First-principles data

Y4As3S (I4/mmm) was studied in r2SCAN, where its net moment equals 0.00 μB per atom.
Ag2MgSiSeS3 (Cm) was studied in r2SCAN, where its net moment equals 0.00 μB per atom.
As$_4$BeCdGe$_2$ (I$\bar{4}$) was studied in HSE06, where its net moment equals 0.00 μB per atom.
Within r2SCAN, Ba$_3$O$_7$Ti$_2$ (I4/mmm) is found to have a net moment of 0.00 μB per atom.
O$_4$PbTi (I4$_1$md) was studied in r2SCAN, where its net moment equals 0.00 μB per atom.
BaO$_9$TeW$_2$ (P2$_1$) was studied in r2SCAN, where its net moment equals 0.00 μB per atom.
Within r2SCAN+rVV10, Cu2MgGeSe4 (I-42m) is found to have a net moment of 0.00 μB per atom.
β-FeP$_4$ was studied in r2SCAN, where its net moment equals 0.00 μB per atom.
Cu2Ga2Te3Se (C2) was studied in HSEsol, where its net moment equals 0.00 μB per atom.
Ba$_3$Sn$_2$ (P4$_3$2$_1$2) was studied in r2SCAN, where its net moment equals 0.00 μB per atom.
B2 OsTi was studied in r2SCAN, where its net moment equals 0.00 μB per atom.
AgIn2AlAs2Te2 (P-4m2, No. 115) was studied in r2SCAN+rVV10, where its net moment equals 0.00 μB per atom.
Within PBEsol, orthorhombic Co$_2$Si (remark: the magnetic order is undecided) is found to have a net moment of 0.14 μB per atom.
Al$_{16}$Ga$_8$In$_7$MoO$_{48}$ (C2) was studied in r2SCAN (remark: the magnetic order is undecided), where its net moment equals 0.04 μB per atom.
LiNi$_2$O$_4$ (Imma) was studied in r2SCAN+U, where its net moment equals 0.14 μB per atom.
Within r2SCAN, Co$_4$GaRu (C2/m) is found to have a net moment of 1.47 μB per atom.